Simulation summary

chloranil (C₆Cl₄O₂), at 3 GPa / DD-PBE0 / calculated band gap 2.90 eV
trigonal InCuTiCl₆ (No. 149) / TASK (remark: doubtful: the gap is so narrow that the bands may be inverted) / harmonic mean of the directional hole effective masses 1.048 mₑ
monoclinic Ge₃Si₂C (No. 8), +2% biaxial strain in the (001) plane, other dimensions held / r²SCAN / mean nearest-neighbor separation 2.163 Å / shortest C–neighbor distance in the first coordination shell 2.032 Å / d_max from C to its first coordination shell 2.098 Å
tetragonal XeF₄ (xenon tetrafluoride) (No. 87), at 2 GPa / PBEsol+D3(BJ) (remark: without LO-TO splitting) / maximum zone-center phonon frequency (no LO-TO splitting) 528 cm^-1
hexagonal MoIr₂ (No. 191) / HSE06 (remark: doubtful: it includes the strain energy of another functional's geometry) / enthalpy of formation -0.06 eV/atom
rhombohedral ordered Sn₀.₅Si₀.₅O₂ (No. 160) / PBEsol (remark: doubtful: two programs disagree under PBEsol) / ΔE vs. F-43m order -21.47 meV atom⁻¹
cubic Co₃IrN (No. 221) / r²SCAN (remark: doubtful) / enthalpy of formation 0.11 eV/atom
monoclinic BaTa₃O₈ (No. 12) / r²SCAN / mean first-shell distance ⟨R⟩ for the Ta site 1.926 Å